crystal; space group; method; cell volume per atom [Å^3/atom]
orthorhombic Y2AlGe3; Pnma, #62; PBEsol; 20.4
orthorhombic Rb3FeS3; Cmce, #64; r2SCAN; 30.8